## N1 Nb1, (10-10)-oriented slab, ca. 10 Å thick
RPBE results
mean density of states in a window of roughly ±0.2 eV centred on E_F: 0.478 states/eV per atom

## ordered W0.5Mo0.5N in Pnnm, (100)-oriented surface, 7.3 Å slab
DFT (LDA) results
mean density of states in a window of roughly ±0.2 eV centred on E_F: 0.419 states/eV per atom

## Pt2SSe2Te in Cm, (010) surface, 7.6 Å film
DFT-PBEsol results
mean density of states in a window of roughly ±0.2 eV centred on E_F: 0.570 states/eV per atom

## Ta1 W1, (100)-oriented slab, roughly 11 Å in thickness, outermost W sites occupied by Al
DFT-r2SCAN results
mean density of states in a window of roughly ±0.2 eV centred on E_F: 0.636 states/eV per atom

## rock-salt ScN in Fm-3m
DFT (LDA) results
mean density of states in a window of roughly ±0.2 eV centred on E_F: 0.027 states/eV per atom

## Al3 As1 N2 in P3m1, (11-20)-oriented surface, 9.8 Å slab
DFT-PBEsol results
mean density of states in a window of roughly ±0.2 eV centred on E_F: 0.061 states/eV per atom

## Ag1 Ni1 in P-6m2, (11-20)-oriented surface, 6.7 Å slab
DFT-PBEsol results
remark: doubtful
mean density of states in a window of roughly ±0.2 eV centred on E_F: 1.214 states/eV per atom
maximum local spin moment: 0.583 μB

## melonite (NiTe2), (10-10)-oriented surface, 6.6 Å slab
DFT (LDA) results
mean density of states in a window of roughly ±0.2 eV centred on E_F: 0.418 states/eV per atom